crystal	symmetry	case	theory	CO adsorption energy (BEEF-vdW) [eV]
Li6Pt2Cu(10-10)	P6/mmm	slab: large	BEEF-vdW, on RPBE's structures	-1.55
fluorite-type cobalt disilicide(111)	-	-	BEEF-vdW, on RPBE's structures	-1.39
orthorhombic CaNbO3(001)	-	-	BEEF-vdW, on RPBE's structures	-1.32
BaPtSb(0001)	P-6m2	slab: large	BEEF-vdW, on RPBE's structures	-0.74
Zr5B6	Cmmm	(010) surface	BEEF-vdW, on RPBE's structures	-3.20
Zr3CBi(010)	Cmcm	-	BEEF-vdW, on RPBE's structures	-3.25
NbIr2	I41/amd	(116) surface	BEEF-vdW, on RPBE's structures	-1.91
Zr2AlN(10-10)	P63/mmc	-	BEEF-vdW, on RPBE's structures	-1.61